Simulation summary

Ga₃NAsSb [Cm, monoclinic], (0 1 0) surface plane, film thickness 3.8 Å by r2SCAN -> average nearest-neighbour interatomic distance 2.075 Å, height difference between the highest and lowest nuclei in the film 3.358 Å, minimum interatomic distance 1.854 Å
BaLa3 [R-3m], (11-20) surface, 11.2 Å film by r2SCAN -> average nearest-neighbour interatomic distance 3.616 Å, height difference between the highest and lowest nuclei in the film 11.49 Å, minimum interatomic distance 3.376 Å
In₃Se [R-3m, rhombohedral], (10-10) surface plane, film thickness 4.5 Å by r2SCAN -> average nearest-neighbour interatomic distance 2.870 Å, height difference between the highest and lowest nuclei in the film 3.865 Å, minimum interatomic distance 2.697 Å
ZnCaBa [P4/mmm, tetragonal], (1 1 0) surface plane, film thickness 10.9 Å by r2SCAN -> average nearest-neighbour interatomic distance 3.214 Å, height difference between the highest and lowest nuclei in the film 9.097 Å, minimum interatomic distance 3.076 Å
CoIr₂Ru, slab cut parallel to the (100) plane, t_film ≈ 8 Å, surface ∥ parent {110}_tet, Ni replacing the outermost Ru by PBEsol (remark: doubtful) -> average nearest-neighbour interatomic distance 2.520 Å, thickness d from the bottommost to the topmost atom 5.428 Å, minimum distance d_min from a substitution site to any atom in the rest of the slab 2.505 Å
AgCaSb [Pnma, orthorhombic], (0 1 0) surface plane, film thickness 9.1 Å by PBEsol -> average nearest-neighbour interatomic distance 2.840 Å, height difference between the highest and lowest nuclei in the film 7.180 Å, minimum interatomic distance 2.739 Å
CrCuSrAs₂ [I-4m2, tetragonal], (1 0 0) surface plane, film thickness 8.0 Å by r2SCAN -> average nearest-neighbour interatomic distance 2.554 Å, height difference between the highest and lowest nuclei in the film 9.649 Å, minimum interatomic distance 2.331 Å
Au3Ag3Al2 [P-62m], (10-10) surface, 6.3 Å film by PBEsol -> average nearest-neighbour interatomic distance 2.682 Å, height difference between the highest and lowest nuclei in the film 4.806 Å, minimum interatomic distance 2.592 Å
AlFeMn [I4mm, tetragonal], (1 0 0) surface plane, film thickness 9.3 Å by PBEsol (remark: doubtful) -> average nearest-neighbour interatomic distance 2.376 Å, height difference between the highest and lowest nuclei in the film 8.079 Å, minimum interatomic distance 2.252 Å
Ru₂Cr [P6₃/mmc, hexagonal], (10-10) surface plane, film thickness 7.1 Å by PBEsol -> average nearest-neighbour interatomic distance 2.384 Å, height difference between the highest and lowest nuclei in the film 5.765 Å, minimum interatomic distance 2.245 Å
Rh₄MoZr₅ [P4/mmm, tetragonal], (1 1 0) surface plane, film thickness 7.0 Å by r2SCAN -> average nearest-neighbour interatomic distance 2.745 Å, height difference between the highest and lowest nuclei in the film 4.756 Å, minimum interatomic distance 2.645 Å
ordered In₁.₅Ga₀.₅NAs [Cm, monoclinic], (0 1 0) surface plane, film thickness 9.6 Å by r2SCAN -> average nearest-neighbour interatomic distance 2.163 Å, height difference between the highest and lowest nuclei in the film 8.895 Å, minimum interatomic distance 1.848 Å
CuAg₄S₂ [R-3m, rhombohedral], (0001) surface plane, film thickness 7.1 Å by r2SCAN -> average nearest-neighbour interatomic distance 2.487 Å, height difference between the highest and lowest nuclei in the film 4.492 Å, minimum interatomic distance 2.246 Å
Bi₂CuO₄ (bismuth cuprate) [I4/mmm, tetragonal], (1 0 0) surface plane, film thickness 5.9 Å by r2SCAN -> average nearest-neighbour interatomic distance 2.087 Å, height difference between the highest and lowest nuclei in the film 3.830 Å, minimum interatomic distance 1.827 Å
InPd [P2₁3, cubic], (0 0 1) surface plane, film thickness 5.2 Å by r2SCAN -> average nearest-neighbour interatomic distance 2.664 Å, height difference between the highest and lowest nuclei in the film 3.485 Å, minimum interatomic distance 2.620 Å
WNbSSe₃ [Pmn2₁, orthorhombic], 2D form, N = 4 layers by r2SCAN+D3(BJ) -> average nearest-neighbour interatomic distance 2.475 Å, thickness d from the bottommost to the topmost atom 22.49 Å, mean layer spacing 6.372 Å
Sc2ZrN3 [Immm], (001) surface, 9.5 Å film by r2SCAN -> average nearest-neighbour interatomic distance 2.155 Å, height difference between the highest and lowest nuclei in the film 7.770 Å, minimum interatomic distance 2.120 Å
AuRa₂O₃, slab cut parallel to the (001) plane, ~13 Å thick, indexed on the ordered crystal's axes, outermost Ra replaced by Ba by PBEsol -> average nearest-neighbour interatomic distance 2.282 Å, thickness d from the bottommost to the topmost atom 10.75 Å, minimum distance d_min from a substitution site to any atom in the rest of the slab 2.643 Å
Sb₂Se₃ (diantimony triselenide) [P2₁/c, monoclinic], 2D form, N = 2 layers by rVV10 -> average nearest-neighbour interatomic distance 2.647 Å, thickness d from the bottommost to the topmost atom 8.373 Å, mean layer spacing 5.150 Å
Rh2Pd [I4/mmm], (100) surface, 5.4 Å film by r2SCAN -> average nearest-neighbour interatomic distance 2.590 Å, height difference between the highest and lowest nuclei in the film 3.893 Å, minimum interatomic distance 2.551 Å
ordered InP₀.₂₅As₀.₇₅ [R-3m, rhombohedral], (10-10) surface plane, film thickness 3.4 Å by PBEsol -> average nearest-neighbour interatomic distance 2.686 Å, height difference between the highest and lowest nuclei in the film 4.723 Å, minimum interatomic distance 2.510 Å
TiSmGe [I4/mmm, tetragonal], (1 0 0) surface plane, film thickness 6.0 Å by PBEsol -> average nearest-neighbour interatomic distance 2.769 Å, height difference between the highest and lowest nuclei in the film 4.255 Å, minimum interatomic distance 2.600 Å
Sc3RuPt2, (10-10) film, about 12 Å thick ({211} on the underlying cubic axes), with Pd for the outermost Pt by PBEsol -> average nearest-neighbour interatomic distance 2.693 Å, thickness d from the bottommost to the topmost atom 10.43 Å, minimum distance d_min from a substitution site to any atom in the rest of the slab 2.586 Å
Sr3SiO [Pnma], (001) surface, 14.1 Å film by HSE06 -> average nearest-neighbour interatomic distance 2.640 Å, height difference between the highest and lowest nuclei in the film 13.23 Å, minimum interatomic distance 2.437 Å
ordered Ga₀.₂₅Al₀.₇₅As₀.₇₅Sb₀.₂₅ [P3m1, trigonal], (11-20) surface plane, film thickness 10.2 Å by HSE06 -> average nearest-neighbour interatomic distance 2.462 Å, height difference between the highest and lowest nuclei in the film 9.221 Å, minimum interatomic distance 2.397 Å
Zn₆RhY₂ [P-3m1, trigonal], (11-20) surface plane, film thickness 8.4 Å by r2SCAN -> average nearest-neighbour interatomic distance 2.598 Å, height difference between the highest and lowest nuclei in the film 8.039 Å, minimum interatomic distance 2.465 Å
WV [Imma, orthorhombic], (0 0 1) surface plane, film thickness 17.4 Å by r2SCAN -> average nearest-neighbour interatomic distance 2.634 Å, height difference between the highest and lowest nuclei in the film 15.23 Å, minimum interatomic distance 2.612 Å
Mn2IrAl [F-43m], (110) surface, 4.1 Å film by r2SCAN -> average nearest-neighbour interatomic distance 2.576 Å, height difference between the highest and lowest nuclei in the film 2.778 Å, minimum interatomic distance 2.528 Å
TaSn₂TiS₈ [P2/m, monoclinic], 2D form, N = 3 layers by r2SCAN+D3(BJ) -> average nearest-neighbour interatomic distance 2.469 Å, thickness d from the bottommost to the topmost atom 14.62 Å, mean layer spacing 5.819 Å
CuNiSc [Cmcm, orthorhombic], (1 0 0) surface plane, film thickness 7.9 Å by r2SCAN -> average nearest-neighbour interatomic distance 2.470 Å, height difference between the highest and lowest nuclei in the film 5.863 Å, minimum interatomic distance 2.418 Å
PdYMg [Pnma, orthorhombic], (0 0 1) surface plane, film thickness 17.1 Å by r2SCAN -> average nearest-neighbour interatomic distance 2.790 Å, height difference between the highest and lowest nuclei in the film 15.67 Å, minimum interatomic distance 2.671 Å
CoMn₃Si [P2₁3, cubic], (0 0 1) surface plane, film thickness 9.0 Å by PBEsol (remark: doubtful: the cells may differ in a second way, such as a distortion that only some of them made, so their differences needn't come from the stated change) -> average nearest-neighbour interatomic distance 2.273 Å, height difference between the highest and lowest nuclei in the film 8.286 Å, minimum interatomic distance 2.227 Å